DFT results

Hf4NbVGe4 (P4/m) | r2SCAN meta-GGA | formation energy -0.69 eV per atom
Ga7Al3 (C2/m) | HSE06 hybrid DFT (remark: doubtful: it includes the strain energy of another functional's geometry) | formation energy 0.07 eV per atom
HfZr2PdNiCuAl3 (Pm) | r2SCAN meta-GGA | formation energy -0.65 eV per atom
TaReSi (P-62m) | HSE06 hybrid DFT (remark: doubtful: it includes the strain energy of another functional's geometry) | formation energy -0.59 eV per atom
Ca4IrZn (C2/c) | DFT (PBEsol) | formation energy -0.22 eV per atom
Sr2NbSbO7 (Cm) | r2SCAN meta-GGA | formation energy -2.78 eV per atom
HfTiAuCu (P4mm) | HSE06 hybrid DFT | formation energy -0.32 eV per atom
Ti4C3S (P63/mmc) | DFT-LDA (remark: doubtful: it includes the strain energy of another functional's geometry) | formation energy -1.16 eV per atom
NaMgSb (P4/nmm) | r2SCAN+D4 (remark: doubtful: it includes the strain energy of another functional's geometry) | formation energy -0.65 eV per atom
Tl2HSBr (P21/m) | r2SCAN+rVV10+SOC (remark: doubtful: it includes the strain energy of another functional's geometry) | formation energy -0.57 eV per atom
InAl3P2Sb2 (R3m) | DFT-LDA (remark: doubtful: it includes the strain energy of another functional's geometry) | formation energy -0.24 eV per atom
Au3In4Sb2 (Immm) | r2SCAN+SOC (remark: doubtful: it includes the strain energy of another functional's geometry) | formation energy -0.18 eV per atom
Nb3TaC3 (Cmcm) | HSE06 hybrid DFT | formation energy -0.68 eV per atom
ScAgTe2 (R3m) | r2SCAN+rVV10+SOC (remark: doubtful: it includes the strain energy of another functional's geometry) | formation energy -0.91 eV per atom
YPd3Au4 (Immm) | vdW-DF-cx (remark: doubtful: it includes the strain energy of another functional's geometry) | formation energy -0.47 eV per atom
TaRh2Al (P4/mmm) | BEEF-vdW (remark: doubtful: it includes the strain energy of another functional's geometry) | formation energy -0.79 eV per atom